{"compound": "trigonal MgZn₂N₂", "space_group": "P-3m1", "method": "DFT-HSE06", "E_form [eV/atom]": -0.20}
{"compound": "rhombohedral LiPtH₂", "space_group": "R-3m", "method": "DFT-r2SCAN", "E_form [eV/atom]": -0.39}
{"compound": "triclinic Tl₄(OH)Cl₃", "space_group": "P1", "method": "DFT-r2SCAN", "E_form [eV/atom]": -1.06}
{"compound": "hexagonal ThRhSb", "space_group": "P6₃mc", "method": "DFT-r2SCAN", "E_form [eV/atom]": -1.09}
{"compound": "trigonal K₂LiRhH₆", "space_group": "P-3m1", "method": "r²SCAN+rVV10", "E_form [eV/atom]": -0.48}
{"compound": "orthorhombic CaNi₃Zn₂", "space_group": "Cmmm", "method": "DFT-r2SCAN", "E_form [eV/atom]": -0.25}
{"compound": "orthorhombic Re₃SnAs₃P₃", "space_group": "Fmm2", "method": "r²SCAN+rVV10", "E_form [eV/atom]": -0.21}
{"compound": "MoB2", "space_group": "P63/mmc", "method": "DFT-r2SCAN", "E_form [eV/atom]": -0.34, "measured": "MoB2 (hexagonal, P6/mmm): formation enthalpy -96.3 kJ/mol (298 K)"}
{"compound": "tetragonal Ni₂RhSb", "space_group": "P4/mmm", "method": "DFT-PBE", "E_form [eV/atom]": -0.18}
{"compound": "rhombohedral Hf₃N₂S", "space_group": "R3m", "method": "DFT-r2SCAN", "E_form [eV/atom]": -1.62}
{"compound": "orthorhombic LiNiB", "space_group": "Cmcm", "method": "DFT-r2SCAN", "E_form [eV/atom]": -0.14}
{"compound": "monoclinic BaGeP₂S₆", "space_group": "P2₁", "method": "r²SCAN+rVV10", "E_form [eV/atom]": -0.82}